According to DFT (r2SCAN), an In atom (with a share of the trapped electrons; neighbours O at 2.15, 2.15, 2.16, 2.30 and 2.44 Å; nearest metal In at 3.12 Å; 4.74 Å from the defect) at interstitial H (charge -1; as a hydroxyl; nearest metals In at 2.6 Å, In at 2.6 Å, In at 3.2 Å, Ga at 3.2 Å and In at 3.3 Å) in non-crystalline In-Ga oxide of metal composition In:Ga = 3:1 (remark: a learned potential made the glass; it may ionize in a larger cell; metals trap two of the electrons, and in HSE06 such forms are almost never as stable as charge +1) has an additional s electron count in the atom's sphere compared with its defect-free value of 0.07.
At the ωB97M-V/SMD//B3LYP-D4 level, the aqueous oxidation of the Si-Si bond of Si(SiH3)F2-SiH3 (a cluster model of silicon) by H2O2 with NH3 (3 further explicit waters, etchant at 1 mol/L, its parts already together, multistep oxidation) (remark: this method missed its lab check) shows a gas-phase electronic contribution to the activation free energy at 25 °C of 6.4 kJ/mol, an implicit solvation contribution to the free energy barrier at 25 °C of 32.7 kJ/mol, a zero-point energy contribution to the Gibbs free energy of activation at 25 °C of -6.2 kJ/mol, a thermal enthalpy contribution to the Gibbs free energy of activation at 25 °C of -0.1 kJ/mol and an entropy correction (-TΔS) to the Gibbs activation energy at 25 °C of 0.9 kJ/mol.
At the HSE06 on r2SCAN geometries level, a Zn atom (bonded to 4 O at 1.88 to 2.19 Å) in In-Ga-Zn oxide (amorphous, 1:4:1 metal atomic ratio) (defect-free, melt-quenched sample 2) (remark: such values missed their lab check; a learned potential made the glass) shows a ⁶⁷Zn quadrupolar coupling constant C_Q of 47.4 MHz.
At the ωB97X-D3(BJ) level, gaseous SeCl2 (name: selenium dichloride) shows a net atomic charge of selenium in the Hirshfeld scheme of 0.16 e and a Hirshfeld charge q(Cl) per atom of -0.08 e.